r2SCAN predicts that an oxygen–vacancy defect pair (Oᵢ–V_{Lu}) in lutetium monosilicide (Cmcm, No. 63) (remark: not checked against measurements; probably only metastable against splitting into two defects) has a formation energy relative to the most stable O site in the extreme Lu-rich limit, where a native defect has zero formation energy of 5.54 eV, a formation energy relative to the most stable O site in the extreme Si-rich limit, where a native defect has zero formation energy of 0.93 eV and a formation energy above that of the most favorable O site, for chemical potentials at the middle of their allowed range of 2.71 eV. r2SCAN+rVV10 gives the etch step (*O)SiF3 + HCl(g) → *OH + SiClF3(g) (HCl breaking the last Si-O back bond; once the site has reacted with 2 HF) on a-SiO₂ surface at a coverage of 4.1 F nm⁻² (at the Si that starts bonded to F at 1.56, F at 1.57, F at 1.57 and O at 1.60 Å, whose 1.60 Å bond breaks, 1.45 nm² cell) (remark: one edge is a state of the slab's back; one patch of a glass that a learned potential made; one site of one small amorphous model; the surface is metastable, as it has a lower form) an E_LUMO − E_vac of the slab (after the step, any gaseous product desorbed) of -1.99 eV. r2SCAN predicts that the bcc Mo(110) / Mo-terminated A15 Mo3Si(001) junction (listed from the bottom up, matched at 20:6 surface cells, strained by up to 2%, each crystal's close-packed rows turned from the last one's by 10°) (remark: an idealized interface; a layer is distorted or partly rebuilt) has a closest Mo–Si contact across the lower Mo/upper Mo₃Si interface of 2.52 angstrom and a shortest Mo-Mo distance (between the lower Mo and the upper Mo3Si) of 2.55 Å. HSE06 ΔSCF on r2SCAN geometries predicts that a lanthanum–phosphorus defect pair (La_{Zr}–P_{Si}) in zircon-type ZrSiO₄ (charge -2, atom: Si with 4 O at 1.67 to 1.71 Å and 1 P at 2.30 Å, 2.3 Å from the defect) (remark: such values missed their lab check; the frozen core may make Si's shifts 10 to 20% too large) has a binding-energy shift of the Si 2p photoemission peak from its position in the defect-free material of -0.71 eV. RPBE + defect scattering theory predicts that an oxygen–vacancy defect pair (Oᵢ–v_{V}) in vanadium trialuminide (I4/mmm, No. 139) (D022 structure) (remark: not checked against measurements; only the initial slope, as a whole at.% may add far less) has a Δρ_0,avg/c in the dilute limit of 126 μΩ cm per at.%. r2SCAN+rVV10 predicts that a surface P atom (bonded to 2 F and N of the adsorbate; 0.8 Å above the adsorbate-free surface's top heavy atom) beside reacted NF3 (split into N (on In and P), 2 × F (on P) and F (on In)) on clean (110) surface of InP (coverage 0.68 per nm²) (remark: other products may be lower) has a shortest P–F bond length to the adsorbate of 1.62 angstrom, a maximum P–F bond distance to the adsorbate of 1.63 angstrom and a P(surface)-N(adsorbate) bond distance of 1.66 angstrom. LDA predicts that ZrO₂ in the antipolar Pbca structure with a cation-site Ce doping level of 12.5% (clamped to the polar phase's (111) plane at -2% biaxial strain, in its own lowest orientation, one quasi-random Zr28Ce4O64 cell) (remark: not checked against measurements) has a ΔE vs. polar Pca21 film of -7.6 meV per formula unit. harmonic transition-state theory on RPBE//rev-vdW-DF2 predicts that the reaction Mo(N(CH3)2)4(NH)* + H* → Mo(N(CH3)2)3(NH)* + HN(CH3)2* on Mo/N-terminated β-Mo2N(001) has a log10(k_f/s⁻¹) at 200 °C, per site at unit coverages of 1.3, a log10(k_f/s⁻¹) at 300 °C, per site at unit coverages of 3.5, a log10(k_f/s⁻¹) at 400 °C, per site at unit coverages of 5.0 and a log10(k_rev/s⁻¹) at 300 °C, per site at unit coverages of -9.4. TASK on r2SCAN+rVV10 geometries gives a shorted metal/AlN/metal structure ((0001)-oriented wurtzite film, Ru(0001) electrodes) (8 cation planes thick, hcp Ru strained to fit the film, abrupt single-domain model, with 1/3 H added for each outermost cation at its top interface) (remark: not checked against measurements; sensitive to the k-mesh) a polarisation-induced change in mean electron barrier Δφ_n (both interfaces, up state minus down state) of -0.11 eV. rev-vdW-DF2 gives an ordered monolayer of the alcohol C8H18O (R-OH → RO* + ½ H2, R = octyl) on bare Ta(110) (5.21 molecules per nm², 2 per cell) (remark: this kind of calculation missed its lab check; such changes were mostly too negative) a work function difference (coated minus uncoated) of -2.62 eV. ωB97M-V//ωB97X-D3(BJ) predicts that the post-reaction complex of the gas-phase protolysis RuClF₄ + HCl → RuCl₂F₃ + HF (quartet) (remark: not checked against measurements) has a H(298 K) − ΣH(free reactants, 298 K) of -80.3 kJ/mol. PBE0-D3(BJ)/SMD//B3LYP-D4 predicts that the aqueous reaction HOCl + GeH(OH)(SiH3)2 → HCl + GeH(OH)(SiH3)(OSiH3) (undissociated molecules at 1 mol/L in pure water, no explicit solvent) (remark: checked against only a few measurements) has a ΔG at 25 °C of -341.8 kJ/mol. r2SCAN gives sodium in place of an zirconium atom in amorphous ZrB₂ (mean over sites) (remark: a learned potential made the glass) a net atomic charge of Na from Bader analysis of 0.78 e, a volume of the Bader basin of Na of 7.1 Å³, a Na magmom of 0 μ_B and a separation of the sodium atom from its closest neighbor of 2.46 angstrom. PBEsol gives substitutional tellurium in diamond cubic silicon (Fd3̄m, No. 227) (neutral) (remark: rough, as its electronic state depends on the k-points; sensitive to a small gap between the defect's levels) a smallest eigenvalue of the on-site force-constant matrix of Te of 7.5 eV/Å², an on-site force constant of Te along the intermediate principal axis of 7.5 eV/Å² and an on-site force constant of Te along the stiffest direction of 8.6 eV/Å². harmonic transition-state theory on r2SCAN+rVV10//rev-vdW-DF2 predicts that Si₃H₈* → SiH₃SiH₂SiH₂* + H* on Si-terminated C54-TiSi₂(111) with preadsorbed N(CH₃)₂ at 3.7 nm⁻² (1.36 nm² cell) (remark: the same calculation in rev-vdW-DF2 missed its lab check on clean surfaces' barriers; an adsorbed state may be short-lived; it may split as it lands; the surface itself rearranges; the layer rearranges into a higher form than its reference, and a lower one may exist) has a log10 k_fwd (s⁻¹) at 200 °C of 0.9, a log10 k_fwd (s⁻¹) at 300 °C of 2.6 and a log10 k_fwd (s⁻¹) at 400 °C of 3.7. r2SCAN on HSE06 geometries gives N on O's site next to Nb on Hf's site in monoclinic HfO2 (P21/c) (charge -1, spin 1/2, on the O site with 4 Hf at a mean 2.20 Å, about C1 symmetry, nucleus: Hf with 7 O at 2.05 to 2.25 Å, 3.44 Å from the atom with the most spin) a N↑ − N↓ in the atom's Voronoi cell of 0.006 electrons.